Computed values

* amorphous InGaZnO4 of low density (4.75 g/cm³), Ga atom (bonded to 4 O; 3.54 Å from the defect) at an O vacancy holding two H (charge 0; as two H on metals; the missing O was bonded to 2 In, 1 Ga and 1 Zn; nearest metals In at 2.0 Å, Ga at 2.3 Å, In at 2.5 Å, Zn at 2.5 Å and Zn at 3.4 Å): HSE06 on r²SCAN geometries (remark: such values missed their lab check; a learned potential made the glass; the sign means little, as η is near 1) C_Q(⁷¹Ga) -19.0 MHz